{"formula": "RbMgCrF6", "sg": "P312", "case": "(11-20) surface, 10.5 Å film", "xc": "PBEsol+U", "remark": "doubtful: it includes the strain energy of another functional's geometry", "surface energy γ [J/m^2]": 0.77}